DFT results

At the PBEsol level, antiperovskite Mg3NAs (space group Pm-3m) (at 10 GPa) shows a min. optical phonon freq. at Γ (imag. as negative) of 178.1 cm^-1.

According to r2SCAN, Zr₂Ag₃ (space group P4/nmm) (ε_biax = +1% in the (100) plane) has a min. optical phonon freq. at Γ (imag. as negative) of 53.25 cm^-1.

At the PBEsol level, Bi₄Se₃O₄ (space group Amm2) shows a min. optical phonon freq. at Γ (imag. as negative) of 37.33 cm^-1.

At the MACE-MPA-0 (machine-learned potential) level, ScGaCO (space group R-3m) (on the lattice of ScAlCO) shows a min. optical phonon freq. at Γ (imag. as negative) of 92.86 cm^-1.

At the r2SCAN level, Cd₂HgZn₂S₅ (space group R3m) shows a min. optical phonon freq. at Γ (imag. as negative) of 23.61 cm^-1 and an average lattice thermal conductivity at 300 K of 2.193 W/m·K.

According to r2SCAN, vanadium(II) selenide (space group P-6m2) has a min. optical phonon freq. at Γ (imag. as negative) of 292.1 cm^-1.

According to PBEsol, Li₂GaO₂F (space group P-3m1) has a min. optical phonon freq. at Γ (imag. as negative) of 128.9 cm^-1, a mean clamped-ion dielectric constant of 3.134, an average lattice thermal conductivity at 300 K of 7.755 W/m·K, a κL (⊥ c, 300 K) of 9.966 W/m·K, a c-axis lattice thermal conductivity at 300 K of 3.333 W/m·K and an average lattice thermal conductivity of the isotopically pure crystal at 300 K of 7.812 W/m·K.

According to HSE06, SrAgIn (space group Imm2) has a min. optical phonon freq. at Γ (imag. as negative) of 56.19 cm^-1.

According to PET-MAD-S 1.6 (machine-learned potential), MgHg₂Zn₃S₆ (space group P3m1) has a min. optical phonon freq. at Γ (imag. as negative) of 21.06 cm^-1.

According to SevenNet-l3i5 (machine-learned potential), Zr₆AuGa (space group Pm-3) has a min. optical phonon freq. at Γ (imag. as negative) of 76.29 cm^-1.

At the HSE06 level, Cs2KRbAu2P2 (space group Pm) shows a min. optical phonon freq. at Γ (imag. as negative) of 26.56 cm^-1.

According to PBEsol, SrO2 (space group Cmcm) (+2.25% uniaxial strain along [001], other dimensions held) has a min. optical phonon freq. at Γ (imag. as negative) of 101.3 cm^-1, a mean clamped-ion dielectric constant of 2.854 and an orientationally averaged refractive index in the long-wavelength limit of 1.689.

At the HSE06 level, Rb₅AuO₂Te (space group P4/mmm) shows a min. optical phonon freq. at Γ (imag. as negative) of 44.11 cm^-1.

According to PET-OMat-S (machine-learned potential), CaInAl (space group P-62m) has a min. optical phonon freq. at Γ (imag. as negative) of 79.49 cm^-1.

At the PBEsol level, ZrGaInAl (space group Pmmm) shows a min. optical phonon freq. at Γ (imag. as negative) of 87.21 cm^-1, an e-ph coupling constant of 0.540 and a conduction-electron mean free path at 300 K of 7.566 nm.

According to HSE06+D3(BJ), Cu2ZrCl6 (space group R3) has a min. optical phonon freq. at Γ (imag. as negative) of 54.39 cm^-1.